Relaxed structures from a DFT study of atomic B adsorbed on Rh(111) precovered with 13.9 F per nm²

They can include metastable forms and reference structures, such as a clean host or a free molecule. Learned potentials proposed many of the starting structures, and made any amorphous part.

A slab (BF14Rh64), relaxed in rev-vdW-DF2 with the first 32 atoms held:
79
Lattice="10.7803 0 0 -5.3901 9.336 0 0 0 22.5" pbc="T T F"
Rh 0 1.556 6
Rh 2.695 1.556 6
Rh 5.39 1.556 6
Rh 8.085 1.556 6
Rh -1.347 3.89 6
Rh 1.347 3.89 6
Rh 4.043 3.89 6
Rh 6.738 3.89 6
Rh -2.695 6.224 6
Rh 0 6.224 6
Rh 2.695 6.224 6
Rh 5.39 6.224 6
Rh -4.043 8.558 6
Rh -1.348 8.558 6
Rh 1.348 8.558 6
Rh 4.043 8.558 6
Rh 1.347 0.778 8.2
Rh 4.043 0.778 8.2
Rh 6.738 0.778 8.2
Rh 9.433 0.778 8.2
Rh 0 3.112 8.2
Rh 2.695 3.112 8.2
Rh 5.39 3.112 8.2
Rh 8.085 3.112 8.2
Rh -1.347 5.446 8.2
Rh 1.347 5.446 8.2
Rh 4.043 5.446 8.2
Rh 6.738 5.446 8.2
Rh -2.695 7.78 8.2
Rh 0 7.78 8.2
Rh 2.695 7.78 8.2
Rh 5.39 7.78 8.2
Rh 1.354 2.304 10.386
Rh 4.028 2.306 10.384
Rh 6.716 2.299 10.35
Rh 9.448 2.297 10.35
Rh 0.006 4.621 10.4
Rh 2.691 4.616 10.411
Rh 5.375 4.622 10.395
Rh 8.083 4.608 10.406
Rh -1.346 6.952 10.398
Rh 1.356 6.957 10.395
Rh 4.035 6.956 10.395
Rh 6.737 6.951 10.397
Rh -5.362 9.316 10.375
Rh -2.696 9.288 10.419
Rh -0.03 9.318 10.374
Rh 2.694 9.314 10.433
Rh -0.011 1.544 12.516
Rh 2.693 1.544 12.535
Rh 5.396 1.542 12.517
Rh -1.309 3.888 12.527
Rh 6.687 3.886 12.519
Rh 0.012 6.242 12.545
Rh 5.381 6.242 12.542
Rh 8.081 1.626 12.589
Rh 1.353 3.872 12.607
Rh 4.026 3.871 12.608
Rh -2.694 6.219 12.558
Rh 2.695 6.283 12.58
Rh -4.033 8.624 12.583
Rh -1.355 8.623 12.578
Rh 1.29 8.562 12.585
Rh 4.103 8.562 12.587
B 8.084 0.039 13.684
F 8.097 3.116 14.106
F -1.384 6.014 14.125
F 6.782 6.014 14.125
F 0.016 3.921 14.156
F 2.697 3.931 14.175
F 5.384 3.923 14.155
F 1.387 6.2 14.167
F 4.011 6.205 14.165
F -2.688 8.327 14.154
F -0.036 8.329 14.177
F 5.435 8.336 14.179
F -0.13 1.492 14.409
F 2.68 1.486 14.418
F 5.486 1.49 14.412
